Calculated properties

a-SiO2 (4.1 OH/nm²), reaction Ru(tmm)(CO)3 → Ru(tmm)(CO)2* + CO (Ru(tmm)(CO)3 = tricarbonyl(trimethylenemethane)ruthenium) at a full inhibitor layer of trimethoxy(phenyl)silane (bound by SiPh(OMe)3 + H* → SiC8H11O2* + CH4O; 2.1 per nm²), 1.45 nm² cell, gas at 10 Pa by transition-state theory on r²SCAN+rVV10 (remark: not checked against measurements; one patch of a glass that a learned potential made; the slab has a lower form; with estimated vibrations) => log10(r_net / s⁻¹) per site at 150 °C, competing reactions neglected -23.0, log10(r_net / s⁻¹) per site at 250 °C, competing reactions neglected -19.0, log10(r_net / s⁻¹) per site at 350 °C, competing reactions neglected -16.2
a-HfO2 (6.7 OH/nm²), reaction C4H10O3P* + H* → C4H10 + HO3P* at a full inhibitor layer of butylphosphonic acid (bound by BuPO3H2 + OH* → PC4H10O3* + H2O; 3.3 per nm²), 1.19 nm² cell by transition-state theory on r²SCAN+rVV10 (remark: this method missed its lab check on layers' densities and losses; one patch of a glass that a learned potential made; other bonds change too; the loss may only thin the layer; with estimated vibrations) => log10(r_net / s⁻¹) per site at 150 °C, competing reactions neglected -28.1, log10(r_net / s⁻¹) per site at 250 °C, competing reactions neglected -20.1, log10(r_net / s⁻¹) per site at 350 °C, competing reactions neglected -14.6, log10(r_net / s⁻¹) per site at 450 °C, competing reactions neglected -10.7
bare (110) face of molybdenum, reaction [C4H9O3P]H* + MoCl5 → [C4H9O3P]MoCl4* + HCl at a full inhibitor layer of butylphosphonic acid (bound by BuPO3H2 → PC4H10O3* + ½ H2; 5.9 per nm²), 1.54 nm² cell, gas at 10 Pa by transition-state theory on optB88-vdW//r²SCAN+rVV10 (remark: not checked against measurements; each molecule is taken to wait as the bound ion; from a constrained structure, not a true saddle; the adsorbed precursor is ionized, so this holds only at about one per cell; the final products' energy is unknown; with estimated vibrations) => log10(r_net / s⁻¹) per site at 250 °C, competing reactions neglected -35.5, log10(r_net / s⁻¹) per site at 400 °C, competing reactions neglected -27.2, log10(r_net / s⁻¹) per site at 550 °C, competing reactions neglected -22.4
NiSi(010) (bare, space group Pnma, shortest axis b), reaction MoCl5 → MoCl4* + Cl* at a full inhibitor layer of aniline (bound by aniline → C6H6N* + H*; 2.7 per nm²), 1.13 nm² cell, gas at 10 Pa by transition-state theory on rev-vdW-DF2//r²SCAN+rVV10 (remark: not checked against measurements; an unconfirmed saddle; the product can fall back, so it assumes a further step that takes 1 s; the slab has a lower form; with estimated vibrations) => log10(r_net / s⁻¹) per site at 250 °C, competing reactions neglected 1.4, log10(r_net / s⁻¹) per site at 400 °C, competing reactions neglected 1.0, log10(r_net / s⁻¹) per site at 550 °C, competing reactions neglected -1.0
bare (111) face of platinum, reaction [C5H6O2]H* + MoO2Cl2 → [C5H6O2]MoOCl2(OH)* at a full inhibitor layer of acetylacetone (enol) (bound by Hacac → C5H7O2* + ½ H2; 2.4 per nm²), 1.67 nm² cell, gas at 10 Pa by transition-state theory on rev-vdW-DF2//r²SCAN+rVV10 (remark: not checked against measurements; the product can fall back, so it assumes a further step that takes 1 s; with estimated vibrations) => log10(r_net / s⁻¹) per site at 250 °C, competing reactions neglected -7.4, log10(r_net / s⁻¹) per site at 400 °C, competing reactions neglected -8.7, log10(r_net / s⁻¹) per site at 550 °C, competing reactions neglected -9.4
H-terminated 4H-SiC(0001) (one H per surface Si atom), reaction Mo(CO)6 → Mo(CO)5* + CO, 0.98 nm² cell, gas at 10 Pa by transition-state theory on rev-vdW-DF2//r²SCAN+rVV10 (remark: this method missed its lab check on sticking probabilities; on the hexagonally stacked one of this polytype's two terraces; the saddle may be that of another motion) => log10(r_net / s⁻¹) per site at 150 °C, competing reactions neglected -15.1, log10(r_net / s⁻¹) per site at 250 °C, competing reactions neglected -12.0, log10(r_net / s⁻¹) per site at 350 °C, competing reactions neglected -9.8, log10(r_net / s⁻¹) per site at 450 °C, competing reactions neglected -8.2
native oxide of tungsten, modeled as amorphous WO3 with 4.1 OH per nm², reaction SiMe3(NMe2) → SiC5H15N(H)* (in which the surface's O-H bond parts, with what it took from the surface in brackets; SiMe3(NMe2) = (dimethylamino)trimethylsilane), 1.46 nm² cell, gas at 10 Pa by transition-state theory on optB88-vdW//r²SCAN+rVV10 (remark: r2SCAN+rVV10 missed its lab check on sticking probabilities; no saddle was found; one patch of a glass that a learned potential made; the product can fall back, so it assumes a further step that takes 1 s) => log10(r_net / s⁻¹) per site at 150 °C, competing reactions neglected 4.3, log10(r_net / s⁻¹) per site at 250 °C, competing reactions neglected 1.6, log10(r_net / s⁻¹) per site at 350 °C, competing reactions neglected -0.9, log10(r_net / s⁻¹) per site at 450 °C, competing reactions neglected -2.8
bare TiN(100), reaction [C5H4N]* + Ru(EtCp)2 → EtCp* + [C5H4N]Ru(EtCp)* (Ru(EtCp)2 = bis(ethylcyclopentadienyl)ruthenium) at a full inhibitor layer of pyridine (bound by pyridine → C5H4N* + ½ H2; 4.5 per nm²), 1.78 nm² cell, gas at 10 Pa by transition-state theory on r²SCAN+rVV10 (remark: not checked against measurements; from a constrained structure, not a true saddle; the final products' energy is unknown; with estimated vibrations) => log10(r_net / s⁻¹) per site at 150 °C, competing reactions neglected -91.6, log10(r_net / s⁻¹) per site at 250 °C, competing reactions neglected -74.3, log10(r_net / s⁻¹) per site at 350 °C, competing reactions neglected -62.5
a-Si3N4 with 4.3 NH2/nm² and 4.3 NH/nm², reaction N-H* + Hf(NMe2)4 → N-Hf(NMe2)3* + HNMe2 (Hf(NMe2)4 = tetrakis(dimethylamido)hafnium) at a full inhibitor layer of butyltrihydroxysilane (bound by Si(nBu)(OH)3 + NH2* → SiC4H11O3* + NH3; 3.4 per nm²), less one molecule per cell,, 1.16 nm² cell, gas at 10 Pa by transition-state theory on r²SCAN+rVV10 (remark: not checked against measurements; an unconfirmed saddle; its edge-sharing tetrahedra may be unusually reactive; one patch of a glass that a learned potential made; the reference layer relaxed to a lower form; the separated products may be too high; the slab has a lower form; with estimated vibrations) => log10(r_net / s⁻¹) per site at 150 °C, competing reactions neglected -8.5, log10(r_net / s⁻¹) per site at 250 °C, competing reactions neglected -8.1, log10(r_net / s⁻¹) per site at 350 °C, competing reactions neglected -7.9
Cu2O(100) with 5.6 bridging OH/nm² (model of native copper oxide), reaction O-H* + Ru(cymene)(chd) → O-Ru(cymene)(chd·H)* (Ru(cymene)(chd) = (1,3-cyclohexadiene)(p-cymene)ruthenium), 1.43 nm² cell, gas at 10 Pa by transition-state theory on r²SCAN+rVV10 (remark: this method missed its lab check on sticking probabilities; a lower path may exist; crowded by its periodic images; the product can fall back, so it assumes a further step that takes 1 s) => log10(r_net / s⁻¹) per site at 150 °C, competing reactions neglected -10.2, log10(r_net / s⁻¹) per site at 250 °C, competing reactions neglected -11.0, log10(r_net / s⁻¹) per site at 350 °C, competing reactions neglected -11.9, log10(r_net / s⁻¹) per site at 450 °C, competing reactions neglected -12.5
bare (0001) face of cobalt, reaction Ru(EtCp)2 → C14H17Ru* + H* (by C-H scission; Ru(EtCp)2 = bis(ethylcyclopentadienyl)ruthenium) at a full inhibitor layer of bis(dimethylamino)dimethylsilane (bound by SiMe2(NMe2)2 → SiC6H17N2* + ½ H2; 0.7 per nm²), 1.47 nm² cell, gas at 10 Pa by transition-state theory on rev-vdW-DF2//r²SCAN+rVV10 (remark: not checked against measurements; no path to this product was searched; the inhibitors move aside, over an unknown barrier; with estimated vibrations) => log10(r_net / s⁻¹) per site at 150 °C, competing reactions neglected 4.2, log10(r_net / s⁻¹) per site at 250 °C, competing reactions neglected 4.1, log10(r_net / s⁻¹) per site at 350 °C, competing reactions neglected 3.8
amorphous Al2O3 with 7.2 OH per nm², reaction Si2H6 → SiH2(SiH3)* + H*, 1.11 nm² cell, gas at 10 Pa by transition-state theory on ωB97M-V//r²SCAN+rVV10 (remark: r2SCAN+rVV10 missed its lab check on sticking probabilities; a lower path may exist; a product has no bond to the surface, and might desorb; includes a surface proton's move; one patch of a glass that a learned potential made; the product can fall back, so it assumes a further step that takes 1 s; the saddle may be that of another motion; the slab has a lower form; with estimated vibrations) => log10(r_net / s⁻¹) per site at 150 °C, competing reactions neglected -10.2, log10(r_net / s⁻¹) per site at 250 °C, competing reactions neglected -10.2, log10(r_net / s⁻¹) per site at 350 °C, competing reactions neglected -10.7, log10(r_net / s⁻¹) per site at 450 °C, competing reactions neglected -11.1